r²SCAN on HSE06 geometries gives a vacancy of B next to interstitial H in h-BN in P63/mmc (at the measured lattice, charge -1, spin 1/2, about C2v symmetry, nucleus: N with 3 B at 1.44 to 1.48 Å, 2.46 Å from the atom with the most spin, mean of 2 alike) a CQ(¹⁴N) of -0.09 MHz and an integrated spin magnetization in the atom's Voronoi volume of 0.025 electrons.
r²SCAN on HSE06 geometries predicts that a vacant nitrogen site in β-N4Si3 (charge +2, spin 1/2, on the N site with 3 Si at a mean 1.73 Å, about Cs symmetry, nucleus: N with 3 Si at 1.68 to 1.76 Å, 1.68 Å from the atom with the most spin, mean of 4 alike) (remark: this charge is never the stable one) has a CQ(¹⁴N) of -2.11 MHz and an integrated spin magnetization in the atom's Voronoi volume of 0.022 electrons.
r²SCAN on HSE06 geometries predicts that a nitrogen atom occupying an oxygen lattice site in zircon-type O4SiZr (charge 0, spin 1/2, about Cs symmetry, nucleus: N with 1 Si at 1.71 Å and 2 Zr at 2.19 to 2.28 Å, part of the defect and with the most spin) has a CQ(¹⁴N) of 5.92 MHz and an integrated spin magnetization in the atom's Voronoi volume of 0.850 electrons.
PBEsol on HSE06 geometries gives interstitial aluminum in wurtzite AlN (charge +2, spin 1/2, about C3v symmetry, nucleus: N with 4 Al at 1.88 to 1.90 Å, 4.72 Å from the atom with the most spin, mean of 3 alike) (remark: this charge is never the stable one) a CQ(¹⁴N) of 0.10 MHz and an integrated spin magnetization in the atom's Voronoi volume of 0.005 electrons.
r²SCAN on HSE06 geometries gives the complex formed by the hydrogen interstitial and an aluminum atom occupying a silicon lattice site in N2OSi2 in Cmc2_1 (charge +1, spin 1/2, about C1 symmetry, nucleus: N with 2 Si at 1.77 Å and 1 Al at 1.88 Å, with the most spin) a CQ(¹⁴N) of 3.18 MHz and an integrated spin magnetization in the atom's Voronoi volume of 0.590 electrons.
r²SCAN on HSE06 geometries gives the complex formed by the fluorine interstitial and an oxygen atom occupying a nitrogen lattice site in wurtzite GaN in P6_3mc (charge +1, spin 1/2, about C1 symmetry, nucleus: N with 3 Ga at 1.89 to 1.95 Å, with the most spin) (remark: this charge is never the stable one) a CQ(¹⁴N) of 3.90 MHz and an integrated spin magnetization in the atom's Voronoi volume of 0.796 electrons.
r²SCAN on HSE06 geometries gives the nitrogen interstitial in GaInO4Zn in P2/m (Ga and Zn ordered in rows, charge +1, spin 1, about Cs symmetry, nucleus: N with 1 O at 1.24 Å and 2 In at 2.26 Å, part of the defect and with the most spin) (remark: this charge is never the stable one) a CQ(¹⁴N) of 1.78 MHz and an integrated spin magnetization in the atom's Voronoi volume of 1.169 electrons.
DD-PBE0 on HSE06 geometries predicts that N on O's site in alpha-quartz GeO2 in P3121 (charge 0, spin 1/2, about C1 symmetry, nucleus: N with 2 Ge at 1.82 to 1.83 Å, part of the defect and with the most spin) (remark: the sign means little, as η is near 1) has a CQ(¹⁴N) of 4.46 MHz.